Task: estimate the r2SCAN+rVV10 with PBEsol's Born charges and ε∞ result for BaSnO₃ with the perovskite structure ((001) film at +3% biaxial strain, space group Fmmm, pseudocubic axes a ≤ b, single domain at 0 K and fixed strain) (remark: not checked against measurements; its symmetry isn't settled).
Answer: avg. static dielectric constant κ 23.8, out-of-plane static κ 17.1, ε_s along a 27.1, static ε_r along b 27.1 and static dielectric tensor component ε_cc 17.1

Q: What does optB88-vdW//r2SCAN+rVV10 give for the reaction SiMe3(NMe2) → SiMe3* + NMe2* (SiMe3(NMe2) = (dimethylamino)trimethylsilane) on (2×1) oxygen-covered W(110) surface (½ ML in threefold sites) (1.13 nm² of surface per supercell) (remark: not checked against measurements)?
A: The reaction energy from the separated reactants to the adsorbed products is -1.40 eV.

Q: What does r2SCAN+rVV10 give for wurtzite ZnO with Na on 8.33% of the cation sites and Y on 8.33% of the cation sites (stress-free, one quasi-random Zn40Na4Y4O48 cell)?
A: The effective coordination number around O is 3.8 and the average length of bonds to O is 1.992 Å.

Task: estimate the rev-vdW-DF2 result for MeCp adsorbed on Rh(211) (remark: this method missed its lab check).
Answer: reaction energy of formation from gaseous CH₄ and gaseous H₂ 3.87 eV

Q: What does rev-vdW-DF2 give for the band of the bend of CH bonded to two C and Ru (mixed with the C-C stretch of CH bonded to two C and Ru; the 4th highest in wavenumber of 5 such; 2 modes per cell) at the reacting site after the step O-H* + RuCp2 → O-Ru(C5H5)* + CpH on α-cristobalite SiO2(101) with 4.9 single silanols per nm² (1.6 nm² cell) (remark: not checked against measurements; the product may have lower forms)?
A: The I_IR per cell (E ⊥ surface) is 22 km/mol.

Q: What does transition-state theory on optB88-vdW//r2SCAN+rVV10 give for phenol adsorbed on clean Mo(110) surface (at a gas pressure of 10 Pa, in a 1.12 nm² simulation cell) (remark: not checked against measurements)?
A: The log10 θ_eq of the intact molecule at 250 °C, neglecting reactions is 0.0.

Q: What does HSE06 hybrid DFT give for O vacancy in amorphous In–Ga–Zn–O with a cation ratio In:Ga:Zn of 1:2:1 (site-averaged (7 sites), O site coordinated by 1 In + 2 Ga) (remark: a learned potential made the glass; not checked against measurements; the RPA puts such levels lower in energy)?
A: The charge-state transition level (2+/0) under the CBM is 0.01 eV and the +2/0 transition level below the conduction band, with both charges kept at one site is 0.09 eV.

Task: estimate the DD-PBE0 result for the N-for-O substitution in amorphous In-Zn oxide with 5 In to every 1 Zn (for E_F at the conduction band minimum and ½N₂ and ½O₂ reservoirs, at the oxygen site formerly bound to zinc at 1.87 and 1.91 Å and indium at 2.03 Å) (remark: a learned potential made the glass; not checked against measurements, and a related check on crystals missed; a single hole may be bound too weakly; one site in one model).
Answer: formation energy in charge state 0 4.54 eV

Q: What does RPBE//rev-vdW-DF2 give for P2 adsorbed on the (110) facet of Mo₃Si with Si as the terminating layer (remark: the same calculation in rev-vdW-DF2 missed its lab check; a bond is so stretched that an adsorbate may be little more than its pieces)?
A: The reaction energy of formation from gaseous PH₃ and gaseous H₂ is -1.69 eV.

Task: estimate the transition-state theory on optB88-vdW//r2SCAN+rVV10 (no better than guessing on published processes) result for the initial uptake of HfCl4 after the inhibitor p-toluidine (100 Pa; a full layer wherever it stays) on bare W(110) vs. a-SiO₂ (4.1 OH/nm²) (under 10 Pa of precursor) (remark: r2SCAN+rVV10 missed its lab check on sticking probabilities; first steps on ideal surfaces, not a film's selectivity; one patch of a glass that a learned potential made; the limits are for a further step that takes 1 s or no time; the slab has a lower form; this approach missed its lab check on selectivity).
Answer: log10 uptake-rate ratio, W(110) over SiO₂, at 150 °C (lower bound) -10.9, log10 uptake-rate ratio, W(110) over SiO₂, at 250 °C (lower bound) -9.8, log10 uptake-rate ratio, W(110) over SiO₂, at 350 °C (lower bound) -9.0, log10(uptake rate on W(110) / uptake rate on SiO₂) at 150 °C, upper limit 0.0, log10(uptake rate on W(110) / uptake rate on SiO₂) at 250 °C, upper limit -4.4 and log10(uptake rate on W(110) / uptake rate on SiO₂) at 350 °C, upper limit -4.5

Q: What does r2SCAN meta-GGA give for the Y_Zr defect in HfZrO₄ (space group Cmmm, No. 65)?
A: The no. of unpaired e⁻ (charge 0) is 1 and the no. of unpaired e⁻ (charge -1) is 0.0.

Task: estimate the r2SCAN meta-GGA result for a stack of pseudomorphic Al0.25Ga0.75As on GaAs(001) (interface 2) (remark: the alloy is an ordered stand-in; the same calculation in HSE06 missed its lab check).
Answer: valence band offset (VBM of GaAs less that of Al0.25Ga0.75As) 0.14 eV

Task: estimate the LAK on r2SCAN geometries result for an O atom (bonded to 2 In and 1 Ga; to 2 In, 1 Ga and 1 Zn without the defect; 3.62 Å from the defect) at interstitial H (charge -1; as a hydroxyl; nearest metals Zn at 2.5 Å, Ga at 2.8 Å, In at 2.9 Å, Zn at 3.0 Å and Ga at 3.1 Å) in InGaZnO₄ quenched into the amorphous state at 270 K ps⁻¹ (remark: such values missed their lab check; a learned potential made the glass; metals trap two of the electrons, and in HSE06 such forms are almost never as stable as charge +1; includes a lasting rearrangement of the glass).
Answer: ¹⁷O quadrupole coupling constant (C_Q) -1.74 MHz

Task: estimate the harmonic transition-state theory on r2SCAN+rVV10//rev-vdW-DF2 result for the reaction CH2C* → CHC* + H* on Si-terminated IrSi(011) (axes b < a < c) (remark: the same calculation in rev-vdW-DF2 missed its lab check on barriers).
Answer: log10 k_fwd (s⁻¹) at 200 °C 1.6, log10 k_fwd (s⁻¹) at 300 °C 3.6, log10 k_fwd (s⁻¹) at 400 °C 5.1 and log10 k_b (s⁻¹ per site, unit coverages) at 300 °C 2.7

Task: estimate the HISS result for the Te_Si–Au_Si center in c-Si (total magnetic moment 1 μB for q = 0 and 0 μB for q = -1).
Answer: offset ΔQ of the potential energy curve minima for charge states 0 and -1 2.29 amu^½ Å and maximum ionic displacement between the 0 and -1 charge states 0.11 Å

Task: estimate the DD-r2SCAN result for Ge on Al's site next to interstitial H in wurtzite AlN (space group P63mc) (in its lowest form at each charge) (remark: the pair may not be bound; not checked against measurements).
Answer: relaxation volume of the defect with charge +2, electron chemical potential at the VBM 6.2 Å³, relaxation volume ΔV_rel of the +2 charge state, Fermi energy at the conduction band edge 20.2 Å³, strain derivative of the defect formation energy, dE_f/dε, for biaxial tension in the (001) plane, q = +2, E_F at the VBM 105 meV/% and dE^f/dε under [100] uniaxial tension, charge state +2, E_F = E_V 37 meV/%

Q: What does DD-PBE0 on HSE06 geometries give for the Va_O defect in θ-Al₂O₃ (space group C2/m, No. 12) (charge -1, spin 1/2, on the O site with 3 Al at a mean 1.79 Å, about Cs symmetry, nucleus: Al with 3 O at 1.81 to 1.88 Å and 1 Al at 2.46 Å, 3.04 Å from the atom with the most spin, mean of 2 alike)?
A: The ²⁷Al C_Q is -13.2 MHz and the N↑ − N↓ in the atom's Voronoi cell is 0.191 electrons.

Task: estimate the ωB97M-V//PBE0-D3(BJ) result for the gas-phase reaction AlH(CH3)F → Al(CH3)F + H (remark: not checked against measurements).
Answer: enthalpy of reaction at 298 K 360.1 kJ/mol

Task: estimate the r2SCAN on HSE06 geometries result for the Fᵢ–Va_Ga center in wurtzite GaN (charge +1, spin 3/2, about C3v symmetry, nucleus: N with 3 Ga at 1.92 to 1.93 Å, with the most spin, mean of 3 alike) (remark: a state with opposed spins is lower; the ground state is unsure).
Answer: e²Qq/h (¹⁴N) 4.14 MHz and N↑ − N↓ in the atom's Voronoi cell 0.850 electrons

Task: estimate the rev-vdW-DF2//r2SCAN+rVV10 result for bis(ethylcyclopentadienyl)ruthenium adsorbed on a full inhibitor layer of 3-hexyne (bound by hexyne + H* → C6H11*; 2.5 per nm²), less one molecule per cell, on amorphous HfO2 with 6.7 OH per nm² (1.19 nm² cell) (remark: not checked against measurements; crowded by its periodic images; one patch of a glass that a learned potential made).
Answer: molecular adsorption energy (negative if bound) -0.86 eV

Task: estimate the ωB97M-V//ωB97X-D3(BJ) result for the gas-phase dissociation ZrMeF2⁻ → ZrMeF + F⁻ (remark: not checked against measurements; a ground state's spin is unsure).
Answer: dissociation energy (T = 0 K) 4.44 eV

Q: What does ωB97M-V//ωB97X-D3(BJ) give for dissociative electron attachment to gas-phase RhOBr₂ yielding RhBr₂⁻ + O (remark: not checked against measurements; unsure, as CCSD(T) disagrees)?
A: The thermodynamic threshold energy at 0 K is -0.33 eV.

Task: estimate the r2SCAN ΔSCF on HSE06 geometries result for an O atom (bonded to 1 Si at 1.65 Å and 2 Hf at 2.11 to 2.27 Å; 2.4 Å from the defect's centre; 0.1 Å into the amorphous SiO2 from the interface) at an O vacancy (charge 0; 0.5 Å into the monoclinic HfO2 from the interface) in a stack of monoclinic HfO2(001) on amorphous SiO2 (remark: atoms' shifts narrowly missed their lab check; one small model of the interface).
Answer: E_B(O 1s, with defect) − E_B(O 1s, same atom without defect) 0.02 eV

Task: estimate the r2SCAN+rVV10 result for a perovskite cell of 4 SrTiO₃ units with co-substitution of 1 Sr by La and 1 Ti by Al (lowest-energy configuration found, (001) film under -1% biaxial strain, space group P2) (remark: not checked against measurements; for one orientation of the dopants).
Answer: mean Al–X distance (X = bonded atom) 1.910 Å, shortest nearest-neighbour bond length at Al sites 1.893 Å, effective number of nearest neighbors around Al 6, maximum displacement of aluminum atoms from their ideal sites 0.00 Å and maximum displacement of oxygen atoms from their ideal sites 0.34 Å

Task: estimate the optB88-vdW//r2SCAN+rVV10 result for an inhibitor layer of (3-aminopropyl)triethoxysilane (bound by APTES → SiC9H22NO3* + H*, opening a bond of the surface) on amorphous Si3N4 with 4.3 NH2 and 4.3 NH per nm² (1.16 nm² cell) (remark: r2SCAN+rVV10 missed its lab check on layers' densities and losses; one patch of a glass that a learned potential made; sensitive to the site; the slab has a lower form; this layer may not form).
Answer: saturation uptake per unit area, until sites run out or further molecules gain over 0.5 eV less than the first 2.6 molecules per nm²

Task: estimate the rev-vdW-DF2 result for the reaction SiFN(CH3)2* → N(CH3)2* + SiF* on Si-terminated tetragonal MoSi2(112).
Answer: d(N–Si) at the transition state for the bond being cleaved 2.50 Å, ν‡ (magnitude of the imaginary frequency, fixed slab) 59 cm⁻¹, Bader charge on the adsorbate in the transition state (net) -0.73 e and ZPE correction to the forward barrier -0.04 eV

Q: What does ωB97M-V//ωB97X-D3(BJ) give for the gas-phase dissociation HfCpCl⁻ → HfCl + Cp⁻ (remark: not checked against measurements)?
A: The dissociation energy (T = 0 K) is 3.46 eV.

Task: estimate the PBEsol on rescaled r2SCAN geometries (VASP) result for Ti_Si at the (4,1) SF on (0001) in SiC (space group P6₃mc, No. 186) (4H polytype, Zhdanov symbol read towards the Si-terminated face, charge state q = 0) (remark: not checked against measurements).
Answer: segregation energy E_seg from a cubic site in the bulk to the site nearest the stacking-fault plane (negative values indicate attraction) 0.064 eV and segregation energy at the most favorable site near the fault (relative to the bulk cubic site, negative if bound) 0.005 eV

Q: What does r2SCAN+rVV10 give for Al_3 cluster on monolayer MoS₂ (lowest in energy among the flat-lying isomers)?
A: The shortest Al-Al internuclear distance in the cluster is 2.64 Å, the min. distance to a surface sulfur atom is 2.40 Å, the Σq_Bader over the cluster atoms is 1.34 e, the total Hirshfeld spin moment of the cluster is 0.4 μ_B and the adhesion energy relative to the free cluster frozen in its supported geometry (positive = bound) is 1.72 eV.

Q: What does scalar-relativistic Hartree-Fock give for an isolated pair of neutral B and Ar atoms (lowest electronic state found, relative to the separate atoms) (remark: not checked against measurements)?
A: The energy relative to the separated atoms at R = 0.07 Å is 11578.6 eV, the energy relative to the separated atoms at R = 0.1 Å is 6869.5 eV, the energy relative to the separated atoms at R = 0.125 Å is 4843.5 eV, the energy relative to the separated atoms at R = 0.15 Å is 3599.4 eV, the energy relative to the separated atoms at R = 0.2 Å is 2196.1 eV and the energy relative to the separated atoms at R = 0.25 Å is 1433.8 eV.

Q: What does r2SCAN meta-GGA give for InP (space group F4̄3m, No. 216) (under negative hydrostatic pressure)?
A: The hydrostatic tensile stress at a mean linear strain of 12% is 10.3 GPa, the hydrostatic tensile stress at a mean linear strain of 14% is 10.4 GPa, the hydrostatic tensile stress at a mean linear strain of 16% is 10.4 GPa and the hydrostatic tensile stress at a mean linear strain of 18% is 10.1 GPa.

Q: What does DFT (PBEsol) give for Dy-doped anatase TiO₂ with 2 Dy substituting for Ti and 1 oxygen vacancy per 16 formula units (minimum-energy configuration among those examined, no residual stress, sp. gr. P1, anatase parent-cell axes (a ≤ b), monodomain at constant strain and 0 K) (remark: the same calculation in r2SCAN+rVV10 missed its lab check; the anatase cell is probably only metastable; functionals disagree on whether it's polar; seems to include a switch that may be irreversible; the cell is polar, so this may be a frozen ferroelectric's response)?
A: The effective dielectric constant along the a axis over a ±1 MV/cm field range is 77.8, the induced polarization along the a axis at 1 MV/cm for the stiffer field polarity is 4.36 μC/cm2, the stored energy density at 1 MV/cm along a (stiffer field polarity) is 2.14 J/cm³, the induced polarization P_ind (1 MV/cm, E ∥ a, softer sense) is 9.25 μC/cm2 and the ESD at 1 MV/cm along a (softer bias polarity) is 2.36 J/cm³.